Simulation summary

According to AK13, Hf2FePtSb2 (I-42d) (remark: doubtful) has an effective mass of electrons of 2.90 m₀.

At the DFT (PBEsol) level, Cs3Cl2Br (P-6m2) (uniaxial [0001] strain of +0.8%) shows an atomic volume of 43 Å³ per atom.